First-principles data

At the DFT (r2SCAN) level, Te replacing Cu at the Σ5 [001](210) symmetrical tilt boundary of fcc Cu (one Te atom per 0.14 nm² of boundary, pulled along its normal at 0 K with the lateral lattice held, 30-site bicrystal 3.6 Å across at its narrowest with boundaries 12 Å apart) (remark: not checked against measurements; a rearranged structure's, as it gave way in part first, so it may depend much on the loading steps; usually a few % past an instability) shows an ideal tensile strength (the highest normal stress) of 9.4 GPa.